Calculated properties

Y4FeTaO10 (Pmc21) by r2SCAN+U → magnetization M 0.00 μB per atom
Sn6Ge (R-3, rhombohedral) by DFT (r2SCAN) → ΔE_f 0.02 eV/atom
NbVS4 (Pmma) by hybrid DFT (HSE06) → calculated band gap E_g 0.95 eV
MnTi2O4 (P41, tetragonal) by r2SCAN+U → volume 11.6 Å³/atom
alpha-cristobalite germania by hybrid DFT (HSE06) → calculated lowest direct bandgap 5.45 eV [lab value: GeO2 (rutile, P42/mnm): band gap 4.6 eV]
Mo3Be4B4 (I4/mmm, tetragonal) by DFT (r2SCAN) → magnetization M 0.00 μB per atom
Y3Rh2Ge (Pnma, orthorhombic) by DFT (r2SCAN) → volume 21.9 Å³/atom
CaV6Tc4O24 (R-3, rhombohedral) by hybrid DFT (HSE06) → ΔE_f -2.21 eV/atom
rock-salt calcium selenide by hybrid DFT (HSE06) → calculated band gap E_g 3.00 eV [lab value: band gap 3.85 eV (NaCl type, single crystal, 2 K, indirect, X conduction band to Gamma valence band)]
LiTa6O6 (P4/mmm, tetragonal) by DFT (r2SCAN) → bulk modulus K 267 GPa
Re2RuZn2P3 (Pm, monoclinic) by r2SCAN+rVV10 (remark: the magnetic order is undecided) → largest atomic magnetic moment 0.25 Bohr magnetons, μ_0M 0.04 T, abs((N_↑ − N_↓)/(N_↑ + N_↓)) at E_F 12 %, energy change from FM to the most stable non-FM ordering 0.0 meV per magnetic atom
Cu2ZnAs2 (P42/nmc, tetragonal) by r2SCAN+rVV10 → magnetization M 0.00 μB per atom
ThMo2Tc3O14 (R-3m) by r2SCAN+U → volumetric mass density 5.01 g/cm³, formation energy with respect to competing phases 83 meV/atom
NaBaPoBr (P4/nmm, tetragonal) by DFT (r2SCAN) → bulk modulus K 22 GPa
NaCoC (Cmce, orthorhombic), double counting: fixed, kelvin: 600 by r2SCAN+DMFT at 600 K with a fixed double counting → DMFT magnetic-ion character of the band-edge states (lesser of the two edge values, 0 if there is no gap or a broad band defines it) 0.00 %
Ti2Co3CuGa2 (P42/mcm, tetragonal) by DFT (r2SCAN) → volume 12.6 Å³/atom